First-principles data

Compound, Symmetry, System, Method, Remark, Result, lab value
Cd₃HgZn₆S₁₀, Pm, -, M06-SX, doubtful: it includes the strain energy of another functional's geometry, mixing energy relative to Hg₂Zn₃S₅ and Cd₂Zn₃S₅ in the R3m structure -0.318 meV/atom, -
Ti₃Si₂, P4/mbm, "neutral N interstitial, supercell size: 30 atoms, chemical potential limit: Ti-rich", hybrid DFT (HSE06), doubtful: it includes the strain energy of another functional's geometry, ΔEf -2.4 eV, -
alpha-quartz SiO₂, -, "Na incorporated on the Si sublattice, on 1 of 9 sublattice sites", hybrid DFT (HSE06), -, computed largest gap near EF 2.939 eV; computed energy gap between occupied and unoccupied states 2.643 eV; cell spin magnetic moment 1 Bohr magnetons; maximum site-projected spin moment 0.412 Bohr magnetons, "undoped SiO2 (quartz, P3121): band gap 9.0 eV (approximate)"
Mg₂NiO₃, P3̄m1, -, hybrid DFT (HSE06), -, computed largest gap near EF 5.088 eV; computed energy gap between occupied and unoccupied states 5.088 eV; maximum site-projected spin moment 1.730 Bohr magnetons, -
rutile VO2, P42/mnm, -, hybrid DFT (HSE06), -, total magnetic moment per atom 0.3 μ_B/atom, -
Ir₂CoPt, P4mm, "(1 1 0) surface plane, film 7.6 angstroms in thickness", DFT (r2SCAN), doubtful: it includes the strain energy of another functional's geometry, specific surface energy 2.7 J m-2, -
Ca₉In₄, I4/m, -, DFT (PBEsol), -, computed E_gap 0.0 eV, -
CuGeNO, Pmc21, "(010) surface, 13.5 Å film", TASK, -, CBM depth below vacuum 3.9 eV, -
Ca5Pb3, P63/mcm, -, DFT (PBEsol), -, computed E_gap 0.0 eV, -
BaLaF5, P4/mmm, -, hybrid DFT (HSE06), -, cell parameter a 4.072 Å; unit cell dimension c 6.614 Å; density 5.622 g/cm3; average nearest-neighbor distance 2.544 Å; mean nearest-neighbour (NN) distance of barium for a coordination number of 12 2.862 Å, -
Sc₉ZrAl₂, P4/mmm, "neutral Zr antisite on the Sc site (site 3 of 4), vs. pure elements, 24 atoms/cell", DFT (r2SCAN), -, ΔEf 0.0 eV, -
Hf2TlC, P63/mmc, -, vdW-DF-C09, -, density of states within about 0.4 eV of the Fermi energy 0.274 states/eV per atom, -
In7GaSe8, -, "neutral In vacancy (site 3 of 3) in a sheet, 32-atom cell", DFT-LDA, doubtful, cell spin magnetic moment 0.333 Bohr magnetons; maximum site-projected spin moment 0.068 Bohr magnetons, -
CoCuSn₆, R3̄, -, PET-OMat-S (machine-learned potential), -, lowest optical phonon frequency at Γ (imaginary shown as negative) 36.83 cm⁻¹, -
Pt₂CuZn, I4/mmm, -, DFT (PBEsol), -, Debye characteristic temperature from elastic data 291.9 K, -
KZnSb, P6̄m2, "Al incorporated on the Zn sublattice, on 1 of 8 sublattice sites", HSE12s, -, computed largest gap near EF 0.795 eV; computed energy gap between occupied and unoccupied states 0.000 eV, -